Compound & System & Functional & Remark & Result \\
\hline
α-cristobalite SiO2(101) with 4.9 single silanols per nm² & C atom (in C6H16NSi; bonded to 2 H, N and C; one of 2 alike) of the adsorbed product of the step O-H* + SiMe3(NEt2) → O-SiMe2(NEt2)* + CH4, coverage 0.61 per nm² & r²SCAN ΔSCF on r²SCAN+rVV10 geometries & not checked against measurements; the product may have lower forms & core-level C 1s binding-energy shift (relative to C bonded to 2 H, N and C in gaseous SiMe3(NEt2)) 0.00 eV; initial-state part of the C 1s shift (relative to C bonded to 2 H, N and C in gaseous SiMe3(NEt2)) 0.68 eV; final-state (screening) part of the C 1s shift (relative to C bonded to 2 H, N and C in gaseous SiMe3(NEt2)) -0.68 eV \\
otherwise H-terminated Si0.5Ge0.5(001)-(2×1) & reaction Ge2H6(g) → GeH3* + GeH3* (dissociative adsorption) at the two atoms of one dimer (bare Si and bare Si), periodic surface cell, 2.46 nm² & r²SCAN+rVV10 & one random arrangement of the alloy & newly formed Ge-Si bond length in the product (shorter of two) 2.37 angstrom; product Ge–Si distance for the longer of the two bonds formed in the reaction 2.37 angstrom \\
amorphous HfO2 film surface with an areal OH density of 6.7/nm² & bis(cyclopentadienyl)dimethylhafnium adsorbed on a full inhibitor layer of acetic acid (bound by AcOH + OH* → C2H3O2* + H2O; 6.7 per nm²), 10 Pa gas pressure, 1.19 nm² cell & transition-state theory on optB88-vdW//r²SCAN+rVV10 & not checked against measurements; one patch of a glass that a learned potential made; with estimated vibrations & log10 of the fractional coverage of physisorbed or chemisorbed intact molecules in equilibrium with the gas at 250 °C, not counting reactions -5.0 \\
reaction RuCp2* → Ru(Cp)* + (Cp)* on Ru(0001) & - & r²SCAN+rVV10//rev-vdW-DF2 & the same calculation in rev-vdW-DF2 missed its lab check; the saddle is mainly another motion than the bond's breaking & activation energy from the adsorbed reactant 1.26 eV; transition-state energy relative to the gas-phase reactant -0.20 eV \\
Si(100)-(2×1):Cl with one Cl on each dimer atom & etch step Cl2(g) → Cl (near the surface, with no covalent bond to it) + Cl (on a further Si), with none of the surface's bonds parted (the first reaction of Cl2 near the Si-Ge back bond of (*Ge)SiCl3; once the site has reacted with 2 Cl2; Ge in place of two of the site's Si neighbours), 1.18 nm^2 surface supercell & r²SCAN+rVV10 & includes the strain of a crowded layer; the product is barely a minimum & zero-point vibrational energy correction to the reaction energy, separated reactants to product 0.01 eV \\
HfO2:Sc (Pca2₁, 6.25% cation-site substitution, 1.56% of O sites vacant for charge balance) & (111) film, in-plane biaxial strain 0%, a single quasi-random Hf30Sc2O63 configuration & r²SCAN+rVV10 & - & density 10.103 g/cm^3; ω_eff of the polar phonons 311 cm^-1 \\
an adlayer of CH3CH(CH2)CH3 on Al-terminated RuAl(100) & 1.07 nm² cell & r²SCAN+rVV10//rev-vdW-DF2 & not checked against measurements; a forced packing, past saturation & ΔEf per adsorbate at 6.5 nm^-2 vs. CH4(g) and H2(g), mean 3.33 eV; ΔEf per adsorbate at 8.4 nm^-2 vs. CH4(g) and H2(g), mean 5.33 eV \\
amorphous InGaZnO_x (In/Ga/Zn molar ratio 2/2/1) & O atom (bonded to 1 Ga and 2 Zn; 3.76 Å from the defect) at interstitial H (charge +1; as a hydroxyl; nearest metals Zn at 2.4 Å, In at 2.4 Å, Zn at 2.6 Å, Ga at 2.7 Å and Zn at 2.9 Å) & HSE06 on r²SCAN geometries & such values missed their lab check; a learned potential made the glass & ¹⁷O C_Q 3.28 MHz \\